Simulation summary

InAlO<sub>3</sub> (space group I4/mcm, No. 140) | MS2 (remark: doubtful) | orientationally averaged effective hole mass (harmonic average) 2.243 m0
Na<sub>2</sub>Zn<sub>2</sub>O<sub>3</sub> (space group P2<sub>1</sub>/c, No. 14), biaxially strained by -3.6% in the (100) plane, cell otherwise fixed | r2SCAN | orientationally averaged effective hole mass (harmonic average) 0.823 m0
Zn<sub>4</sub>S<sub>3</sub>O (space group Cm, No. 8), (010) plane strained biaxially by -2.4% | PBEsol+D3 | orientationally averaged effective hole mass (harmonic average) 0.406 m0 | energy relative to the unstrained structure 7.826 meV/atom | mean in-plane stress (negative in compression) -2.805 GPa
YScGa<sub>2</sub>O<sub>6</sub> (space group P-3m1, No. 164), (10-10) plane strained biaxially by -3% | PBEsol | orientationally averaged effective hole mass (harmonic average) 1.108 m0 | energy relative to the unstrained structure 18.52 meV/atom | mean in-plane stress (negative in compression) -8.454 GPa
ordered Na<sub>1.5</sub>Li<sub>1.5</sub>P (space group Pmmm, No. 47) | SCAN | orientationally averaged effective hole mass (harmonic average) 0.950 m0
MgSnN2 (space group I-42d) | vdW-DF-cx | orientationally averaged effective hole mass (harmonic average) 0.340 m0
cubic perovskite strontium hafnate | LDA (remark: doubtful) | orientationally averaged effective hole mass (harmonic average) 1.215 m0
ScGa<sub>3</sub>O<sub>6</sub> (space group Cm, No. 8) | TPSS (remark: doubtful) | orientationally averaged effective hole mass (harmonic average) 1.042 m0